Sn4PbMgSe3S3 [P2/m] / ωB97X (remark: doubtful: it includes the strain energy of another functional's geometry) / alloy formation enthalpy from the P2/m parent compounds MgPbSn4Se6 and MgPbSn4S6: 4.752 meV atom⁻¹
Sn4PbMgSe5S [Pm] / r²SCAN (remark: doubtful: the cell and its end members may not have kept one structure) / alloy formation enthalpy from the P2/m parent compounds MgPbSn4Se6 and MgPbSn4S6: -7.629 meV atom⁻¹